Computed values

SiO$_2$(101) surface in the α-cristobalite phase with a silanol number of 4.9 OH/nm² (single silanols), etch step (*O)3Si(CH3) + H2O(g) → (*O)3Si(OH) + CH4(g) (H2O replacing CH3), 1.63 nm² cell | rev-vdW-DF2//r2SCAN+rVV10 (remark: r2SCAN+rVV10 missed its lab check on barriers) | barrier height ΔE‡ above the adsorbed pre-reaction complex 2.23 eV | saddle-point energy relative to the separated-reactant asymptote 1.57 eV | reverse activation barrier with respect to the adsorbed final state 2.80 eV
clean Si(001)-2×1 with rebonded SB steps, reaction Ge2H6(g) → Ge2H5* + H* (dissociative adsorption) at two neighbouring rebonded atoms at a step's foot (bare Si and bare Si), 4.73 nm² cell | HSE06-D3(BJ)//r2SCAN+rVV10 (remark: r2SCAN+rVV10 missed its lab check on barriers; other bonds change too; the steps were kept buckled, though a level form with spins is lower in some methods) | ΔE‡ (from the adsorbed state) 0.26 eV
a-Si$_3$N$_4$ with 4.3 NH$_2$/nm² and 4.3 NH/nm², reaction N-[C4H8O]* + Ru(EtCp)(dmpd) → N-Ru(EtCp)* + [C4H8O]dmpd* (Ru(EtCp)(dmpd) = (2,4-dimethylpentadienyl)(ethylcyclopentadienyl)ruthenium) at a full inhibitor layer of butanal (bound by butanal → C4H8O*; 0.9 per nm²), 1.16 nm² cell | HSE06-D3(BJ)//r2SCAN+rVV10 (remark: not checked against measurements; crowded by its periodic images; from a constrained structure, not a true saddle; its edge-sharing tetrahedra may be unusually reactive; one patch of a glass that a learned potential made; the slab has a lower form) | barrier height measured from the adsorbed state 6.87 eV
Cl-covered Si$_{0.5}$Ge$_{0.5}$(100)-(2×1) in which both atoms of every dimer carry one Cl each, reaction BCl3 → BCl2* + Cl* (with further changes of bonds, opening one of the surface's Si-Ge bonds), 1.22 nm² cell | optB88-vdW//r2SCAN+rVV10 (remark: r2SCAN+rVV10 missed its lab check on barriers; one random arrangement of the alloy) | barrier height measured from the adsorbed state 1.68 eV | ΔE‡ relative to the separated reactants 1.33 eV